Simulation summary

CuMg4Pt5 (space group P4/mmm)
functional: r2SCAN
lattice constant a: 2.951 Å
lattice constant c: 17.25 Å

Ba2SrTi3O9 (space group Cmm2), neutral O vacancy (site 2 of 4), 30-atom cell
functional: r2SCAN
mean outward shift of the defect site's first shell of neighbours: 0.149 Å
largest shift of a host atom: 0.168 Å

N2Ti4Zr (space group R-3m), neutral Zr monovacancy, supercell of 28 atoms
functional: BLYP
density of states within about 0.4 eV of the Fermi level: 0.863 states/eV per atom

HfIrO6Sr2 (space group C2/m), neutral interstitial Sr, 30-atom simulation cell, with respect to the elemental phases
functional: r2SCAN+rVV10
remark: doubtful: it includes the strain energy of another functional's geometry
formation energy: 1.93 eV

Ta5W4Zn, (101)-oriented film, film thickness ~13 Å, {510}-oriented with respect to the parent cubic axes, Nb in place of the outermost Ta
functional: HISS
density of states within about 0.2 eV of the Fermi level: 0.493 states/eV per atom

IrMnTi4 (space group P4/mmm)
functional: r2SCAN
remark: doubtful
volume: 15.0 Å³ per atom

I5In4Tl (space group R-3m)
functional: HSE06
calculated widest gap near the Fermi level: 1.884 eV
calculated gap between filled and empty levels: 1.884 eV

ordered Hf0.5Zr0.5O2 (space group I41md), neutral Hf-on-Zr antisite, supercell of 48 atoms
functional: HSE06
mean outward shift of the defect site's first shell of neighbours: -0.004 Å
largest shift of a host atom: 0.009 Å

La2Ni2GeSi (space group P-6m2), Co substituting for Ni (next to 3 Ge), 1 in 8
functional: PBEsol
substitution energy: 0.54 eV

potassium tantalate (space group C2/m), neutral Li interstitial, supercell of 30 atoms
functional: GAM
net spin moment of the cell: 1 μB
largest spin moment on one atom: 0.599 μB

B3Nb2 (space group Cmcm)
functional: PBEsol
calculated band gap: 0.00 eV

wolframite-type nickel molybdate (001) surface (space group P2/c), d_slab = 9.7 Å
functional: LDA
remark: not the ground state
ionization potential: 6.68 eV

Hf3SSe3Te2 (space group P3m1)
functional: HSE06+D3(BJ)
density of states within about 0.4 eV of the Fermi level: 0.120 states/eV per atom

PbAt2 (space group P63mc)
functional: rVV10
elastic constant C13: 12.98 GPa
elastic constant C33: 26.02 GPa
elastic constant C44: 8.14 GPa
Poisson's ratio (Hill average): 0.318

Ag3Te2 (space group P-421m), (001) surface, 15.4 Å film
functional: HSE06
density of states within about 0.2 eV of the Fermi level: 0.553 states/eV per atom

ordered Hf2.5Zr0.5ZnP (space group Cm)
functional: PBEsol
formation energy: -0.62 eV per atom

CuNa5O2S (space group P4/mmm), Mn replacing Cu, 1 of 4 replaced
functional: HSE06
calculated widest gap near the Fermi level: 1.814 eV
calculated gap between filled and empty levels: 1.814 eV
net spin moment of the cell: 4 μB
largest spin moment on one atom: 3.966 μB

Ge2NaO6Sc (space group C2/c)
functional: MACE-MPA-0 (machine-learned potential)
formation energy: -2.39 eV per atom

La3Ga3Ge (space group Imm2), (010) surface, 11.1 Å film
functional: PBEsol
work function: 3.41 eV

Al6C3N2 (space group R-3m), Br substituting for N, 1 in 8
functional: vdW-DF3-opt2
substitution energy: 5.22 eV

Ir2Si2Sr, (100)-oriented film, slab thickness of about 8 Å, indexed in the ordered cell, Ir atoms nearest the surface replaced with Ru
functional: HISS
calculated band gap: 0.00 eV

MgO3Sn2 (space group Pmm2)
functional: HISS+SOC
calculated band gap: 1.54 eV

ramsdellite-type titanium dioxide, In replacing Ti, 1 of 8 replaced
functional: WC
calculated widest gap near the Fermi level: 2.634 eV
calculated gap between filled and empty levels: 0.000 eV
lab value: undoped TiO2 (phase not stated): band gap = 3.21 eV (approximate)

LiPd2Pt (space group Cmmm)
functional: r2SCAN
lattice constant a: 5.466 Å
lattice constant b: 5.472 Å
lattice constant c: 3.803 Å
density: 12.12 g/cm³
mean distance to the nearest neighbour: 2.712 Å
mean distance from Li to its 12 nearest neighbours: 2.719 Å

BrF2K3 (space group Immm)
functional: r2SCAN
mean electron effective mass: 0.48 electron masses

Cs2I6Th (111) surface (space group Fm-3m), d_slab = 13.7 Å
functional: PBEsol
ionization potential: 5.86 eV

potassium hexafluoroiridate(V), (11-20)-oriented film, slab thickness of about 8 Å, indexed in the ordered cell, F atoms nearest the surface replaced with Br
functional: HSE06
remark: doubtful: the cells may be in different spin or electronic states, so their differences needn't come from the stated change
calculated smallest direct gap: 0.924 eV

In2NP (space group P3m1), S substituting for P (site 1 of 2), 1 in 8
functional: HSE06
remark: doubtful: it includes the strain energy of another functional's geometry
substitution energy: -0.95 eV

CaGePt (space group P31m), As replacing Ge, 1 of 9 replaced
functional: MACE-MPA-0 (machine-learned potential)
substitution energy: -0.12 eV

ordered Zr4Mo0.5W0.5Ge3 (space group I-42m)
functional: r2SCAN
transverse speed of sound in a polycrystal: 3.089 km/s
elastic Debye temperature: 387.8 K

ordered Cd0.6Zn0.4S0.6Te0.4 (100) surface (space group I-4m2), d_slab = 8.4 Å
functional: r2SCAN
ionization potential: 5.38 eV

ordered Ga0.5Al1.5NSb (space group Cmm2)
functional: AM05
density of states within about 0.4 eV of the Fermi level: 0.238 states/eV per atom